Simulation summary

crystal & case & functional & remark & result \\
\hline
O-deficient site (V_O) with 2 F added, close to the monoclinic HfO₂(001)/a-SiO₂ interface & defect depth 0.8 Å from interface 2, host m-HfO₂ & HSE06 & one site in one model; not checked against measurements & binding energy (positive if bound) relative to 2 free F atoms (charge 0 before and after) 12.71 eV; binding energy (positive if bound) relative to 2 free F atoms (Fermi level at the CBM of monoclinic HfO2) 12.45 eV \\
near-interfacial V_O defect containing 2 added F atoms, a-SiO₂ on a-InGaZnO₄ & 5.6 angstroms inside the SiO₂ (amorphous) from interface 1 & HISS & one site in one model; a lower state of another sort isn't counted; not checked against measurements & binding energy (positive if bound) relative to 2 free F atoms (Fermi level at mid-gap of amorphous InGaZnO4) 5.77 eV; binding energy (positive if bound) relative to 2 free F atoms (Fermi level at the CBM of amorphous InGaZnO4) 9.11 eV \\